Ge$_{2}$HfSi$_{3}$N$_{8}$ (Pm) by GGA-PBEsol (remark: doubtful) → directionally averaged hole effective mass (harmonic mean) 1.404 m0
BN (P$\bar{6}$m2) by rev-vdW-DF2 (remark: doubtful) → directionally averaged hole effective mass (harmonic mean) 0.922 m0
alpha-GeS, free-standing 2D crystal, 4L by rev-vdW-DF2 (remark: doubtful) → directionally averaged hole effective mass (harmonic mean) 0.380 m0
BaSrZrTiO6 (Pmmm) by PBE+rVV10L → directionally averaged hole effective mass (harmonic mean) 1.238 m0
Ag$_{4}$SrBaO$_{4}$ (I$\bar{4}$m2) by GGA-PBEsol → directionally averaged hole effective mass (harmonic mean) 0.510 m0
NbYO$_{4}$ (P2$_{1}$) by GGA-PBE → directionally averaged hole effective mass (harmonic mean) 1.798 m0
HfGeSi$_{2}$N$_{4}$O$_{2}$ (P1) by GGA-PBE → directionally averaged hole effective mass (harmonic mean) 1.554 m0, excess enthalpy over a mechanical mixture of Cm GeSiN$_{2}$O and Cm HfSiN$_{2}$O 25.99 meV per atom
ordered SnS$_{1.5}$Se$_{0.5}$ (Cm) by PBEsol+D3(BJ) → directionally averaged hole effective mass (harmonic mean) 0.840 m0
Ga$_{2}$AlInO$_{6}$ (R3) by GGA-PBEsol (remark: doubtful) → directionally averaged hole effective mass (harmonic mean) 1.618 m0
AlGaIn2O6 (R3) by GGA-PBEsol → directionally averaged hole effective mass (harmonic mean) 1.681 m0, highest phonon frequency at q = 0 for the cell used in the calculation 654.9 cm⁻¹, excess enthalpy over a mechanical mixture of R3c AlInO$_{3}$ and R3c GaInO$_{3}$ 3.777 meV per atom
BiSbSe2Te (R3m) by PBEsol+D3(BJ) → directionally averaged hole effective mass (harmonic mean) 0.116 m0
ZrSiGeO$_{6}$ (P2) by LDA (remark: doubtful) → directionally averaged hole effective mass (harmonic mean) 2.598 m0